Calculated properties

With HSE06+D3(BJ), we obtain for monoclinic ThBrCl (P2_1/m) a N(E) within ~0.4 eV of EF of 0.316 states/eV per atom. Calculations on indium substituting for gold (InAu) (6-fold site) in rhombohedral YPdAu4 intermetallic (R3m) (1 in every 16 substituted) with PBEsol yield a N(E) within ~0.4 eV of EF of 0.429 states/eV per atom.